Simulation summary

r2SCAN ΔSCF predicts that an O atom (neighbours Ga at 1.85 Å (which has 3 O), In at 2.07 Å (6 O), In at 2.08 Å (5 O); 2.69 Å from the defect) at an O vacancy holding one H (charge +1; as H on metal; the missing O was bonded to 2 Ga and 1 Zn; nearest metals Ga at 1.8 Å, Zn at 2.0 Å, Ga at 2.8 Å, In at 2.9 Å and In at 3.4 Å) in InGaZnO4 (amorphous) (remark: not checked against measurements; a learned potential made the glass; includes a lasting rearrangement of the glass; without the cell's charged background, about 0.2 eV higher per unit of positive charge) has an O 1s chemical shift in binding energy, referenced to the average of all O sites in the defect-free film of 0.18 eV.